Computed values

When Ti3GaC2 [P63/mmc, No. 194] (face: (0 0 1), rich: Ga) is calculated with DFT-r2SCAN, the surface formation energy of the most stable termination of the (001) facet at the upper limit of the gallium chemical potential is 1.32 J m⁻² and the work function of the energetically preferred (001) termination in the gallium-rich limit is 4.53 eV.